oxygen interstitial defect in a-In-Ga-O, In/Ga = 1/2, at a site where it rests at charge 0 as a peroxide ion, with O bonded to Ga at 2.01 Å, Ga at 2.10 Å, In at 2.45 Å, and O bonded to Ga at 1.94 Å, In at 2.33 Å, Fermi level at the conduction band minimum, against ½O2 | HISS (remark: a learned potential made the glass; not checked against measurements, and a related check on crystals missed; one site in one model) | formation energy (charge 0) 0.81 eV | formation energy (charge -2) -2.38 eV